1. amorphous mixed oxide of indium, gallium and zinc in the atomic proportions 1:3:6, Zn atom (bonded to 4 O; to 5 O without the defect; 1.87 Å from the defect) at an O vacancy (charge 0; the missing O was bonded to 4 Zn; nearest metals Zn at 1.6 Å, Zn at 1.7 Å, Zn at 1.8 Å, Zn at 1.9 Å and Zn at 2.7 Å): HSE06 on r²SCAN geometries (remark: such values missed their lab check; a learned potential made the glass) electric quadrupole interaction constant C_Q(⁶⁷Zn) -15.0 MHz
2. amorphous gallium-zinc oxide (5:1 Ga:Zn), Zn atom (bonded to 3 O; to 4 O without the defect; 3.97 Å from the defect) at an O vacancy holding one H (charge +1; as H on metal; the missing O was bonded to 3 Ga; nearest metals Ga at 1.7 Å, Ga at 1.8 Å, Ga at 2.2 Å, Ga at 3.5 Å and Ga at 3.5 Å): r2SCAN (remark: such values missed their lab check; a learned potential made the glass) electric quadrupole interaction constant C_Q(⁶⁷Zn) 45.3 MHz, EFG tensor asymmetry 0.70
3. reduced-density amorphous InGaZnO4 (ρ = 4.75 g cm⁻³), Zn atom (with a share of the trapped electrons; neighbours O at 1.92, 1.95 and 1.99 Å; nearest metal In at 2.68 Å; 1.59 Å from the defect) at an O vacancy (charge 0; the missing O was bonded to 1 In and 3 Zn; nearest metals Zn at 1.6 Å, In at 1.6 Å, Zn at 2.3 Å, Zn at 3.0 Å and Zn at 3.1 Å): r2SCAN (remark: such values missed their lab check; a learned potential made the glass; includes a lasting rearrangement of the glass) electric quadrupole interaction constant C_Q(⁶⁷Zn) -13.4 MHz, EFG tensor asymmetry 0.74
4. amorphous indium-zinc oxide (1:3 In:Zn), Zn atom (bonded to 4 O; 3.37 Å from the defect) at an O vacancy holding one H (charge -1; as H on metal; the missing O was bonded to 1 In and 3 Zn; nearest metals In at 1.4 Å, Zn at 1.8 Å, Zn at 2.1 Å, Zn at 2.7 Å and Zn at 3.3 Å): LAK on r²SCAN geometries (remark: such values missed their lab check; a learned potential made the glass; it may ionize in a larger cell; metals trap two of the electrons, and in HSE06 such forms are almost never as stable as charge +1) electric quadrupole interaction constant C_Q(⁶⁷Zn) 19.4 MHz
5. amorphous mixed oxide of indium, gallium and zinc in the atomic proportions 3:1:2, Zn atom (bonded to 5 O; to 4 O without the defect; 3.55 Å from the defect) at interstitial H (charge -1; as H on metal; nearest metals Ga at 1.6 Å, Zn at 2.1 Å, In at 3.1 Å, Zn at 3.2 Å and In at 3.3 Å): r2SCAN (remark: such values missed their lab check; a learned potential made the glass; usually not the lowest form at this charge; includes a lasting rearrangement of the glass; the sign means little, as η is near 1) electric quadrupole interaction constant C_Q(⁶⁷Zn) 18.3 MHz, EFG tensor asymmetry 0.91
6. amorphous mixed oxide of indium, gallium and zinc in the atomic proportions 1:1:2, Zn atom (bonded to 4 O at 1.91 to 2.09 Å), pristine structure from quench run 1: HSE06 on r²SCAN geometries (remark: such values missed their lab check; a learned potential made the glass; the sign means little, as η is near 1) electric quadrupole interaction constant C_Q(⁶⁷Zn) 16.5 MHz
7. amorphous gallium-zinc oxide (2:1 Ga:Zn), Zn atom (bonded to 4 O; 2.55 Å from the defect) at interstitial H (charge -1; as a hydroxyl; nearest metals Zn at 2.6 Å, Zn at 2.6 Å, Zn at 2.6 Å, Zn at 2.7 Å and Zn at 2.7 Å): r2SCAN (remark: such values missed their lab check; a learned potential made the glass; metals trap two of the electrons, and in HSE06 such forms are almost never as stable as charge +1; includes a lasting rearrangement of the glass) electric quadrupole interaction constant C_Q(⁶⁷Zn) -21.5 MHz, EFG tensor asymmetry 0.64
8. amorphous mixed oxide of indium, gallium and zinc in the atomic proportions 1:1:4, Zn atom (bonded to 4 O; 3.64 Å from the defect) at an O vacancy (charge +2; the missing O was bonded to 2 Ga and 1 Zn; nearest metals Zn at 2.6 Å, Ga at 3.0 Å, Zn at 3.1 Å, Ga at 3.1 Å and In at 3.1 Å): HSE06 on r²SCAN geometries (remark: such values missed their lab check; a learned potential made the glass; includes a lasting rearrangement of the glass; the sign means little, as η is near 1) electric quadrupole interaction constant C_Q(⁶⁷Zn) -17.2 MHz